Simulation summary

titanium disilicide (TiSi₂) (space group Cmcm, orthorhombic) (C49 phase (a < c < b setting), uniaxial tensile stress along [100], all other stress components relaxed) was studied in r2SCAN meta-GGA (remark: past the first instability in r2SCAN), where its transverse strain ε⊥ orthogonal to [010] and the load under an applied tensile strain of 15% equals -4.0 %, its transverse strain ε⊥ orthogonal to [010] and the load under an applied tensile strain of 17.5% equals -4.6 %, its transverse strain ε⊥ orthogonal to [010] and the load under an applied tensile strain of 20% equals -5.3 % and its transverse strain ε⊥ orthogonal to [010] and the load under an applied tensile strain of 22.5% equals -6.1 %.
Within r2SCAN meta-GGA, elemental ruthenium (Ru) (space group Fm3̄m, cubic) (under [211] uniaxial tensile stress) (remark: past the first instability in r2SCAN) is found to have a transverse strain ε_[011̄] under an applied tensile strain of 20% of -3.9 %, a transverse strain ε_[011̄] under an applied tensile strain of 21.2% of -4.1 % and a transverse strain ε_[011̄] under an applied tensile strain of 22.5% of -4.2 %.